Simulation summary

According to PET-OMat-S (machine-learned potential), Al4As3Sb in Amm2 has a VRH shear modulus G of 35.53 GPa, a Young's modulus (Voigt–Reuss–Hill average) of 89.32 GPa, a ν_H of 0.257, a Vickers hardness H_V from an empirical formula of 5.364 GPa, a longitudinal wave velocity of the polycrystalline aggregate of 5.383 km/s and a polycrystalline shear wave velocity of 3.078 km/s.
According to PBE, PtCoO2 delafossite has a volume of 11 A^3/atom.
According to PBE, In2GaAlP4 in P3m1 has a VRH shear modulus G of 37.23 GPa, a Young's modulus (Voigt–Reuss–Hill average) of 94.41 GPa, an elastic tensor component C11 of 119.8 GPa, an elastic tensor component C12 of 44.88 GPa and an elastic tensor component C13 of 33.81 GPa.
According to WC, Sc2InAlO6 in R3 has a computed min. direct gap of 3.662 eV.